First-principles data

Mg2Au4Se3S5 [P1]
functional: LDA
remark: doubtful: it includes the strain energy of another functional's geometry
formation enthalpy: -0.47 eV/atom

InGaSTe [Pm]
functional: GGA-PBEsol
remark: doubtful
low-frequency dielectric constant: 21.6

Mg$_{2}$Zn$_{2}$S$_{3}$Te [P3m1]
functional: SCAN
volume per atom: 23.1 Å³ per atom

Ca-Pd-Cu compound Ca$_{2}$PdCu [Fm$\bar{3}$m]
functional: PET-OMat-S (machine-learned potential)
G$_{H}$: 20.32 GPa
modulus of elasticity (Hill average): 53.20 GPa
stiffness matrix element C11: 69.12 GPa
stiffness matrix element C12: 35.07 GPa
stiffness matrix element C44: 22.87 GPa
Poisson's ratio (Hill): 0.309